tetragonal Zn2NiCo2Se5 in P-4m2 was studied in DFT (r2SCAN), where its lattice mismatch strain on Fe(001) (best symmetry-preserving match) equals 2.1 %, its smallest commensurate supercell area on Fe(001) with at most 2% strain equals 140 Å² and its misfit strain for the best simple lattice match to Fe(001) equals 2.1 %.

Ba3Fe2O5Br2 in I4/mmm was studied in DFT (r2SCAN), where its lattice mismatch strain on Fe(001) (best symmetry-preserving match) equals 0.1 %, its smallest commensurate supercell area on Fe(001) with at most 2% strain equals 16 Å², its misfit strain for the best simple symmetry-preserving match to Fe(001) equals 0.1 % and its misfit strain for the best simple lattice match to Fe(001) equals 0.1 %.

Within DFT (r2SCAN), tetragonal Ba2Co2O5 in P4/mmm is found to have a lattice mismatch strain on Fe(001) (best symmetry-preserving match) of 3.3 %, a smallest commensurate supercell area on Fe(001) with at most 2% strain of 74 Å², a misfit strain for the best simple symmetry-preserving match to Fe(001) of 3.3 % and a misfit strain for the best simple lattice match to Fe(001) of 3.3 %.

CaMgMn2Si2 in P4mm was studied in DFT (r2SCAN), where its lattice mismatch strain on Fe(001) (best symmetry-preserving match) equals 0.4 %, its smallest commensurate supercell area on Fe(001) with at most 2% strain equals 16 Å², its misfit strain for the best simple symmetry-preserving match to Fe(001) equals 0.4 % and its misfit strain for the best simple lattice match to Fe(001) equals 0.4 %.